Simulation summary

- monoclinic PtLiAsS2 (P2_1): r2SCAN meta-GGA energy of the lowest opposite-spin conduction state above the conduction band minimum 0.00 eV, CB to CB+1 separation ΔE at the CBM k-point 1.12 eV, minimum VB1–VB2 splitting over states near the VBM 0.00 eV, hole effective mass in the lightest direction 0.69 m_0, hole effective mass in the heaviest direction 4.44 m_0, absolute VBM offset between spin channels 0.00 eV
- hexagonal Si11C13 (P6_3cm): a calculation of effective masses (r²SCAN on HSE06's structure, without spin-orbit coupling) energy of the lowest opposite-spin conduction state above the conduction band minimum 0.00 eV, CB to CB+1 separation ΔE at the CBM k-point 0.26 eV, minimum VB1–VB2 splitting over states near the VBM 0.00 eV, hole effective mass in the lightest direction 1.07 m_0, hole effective mass in the heaviest direction 1.39 m_0, absolute VBM offset between spin channels 0.00 eV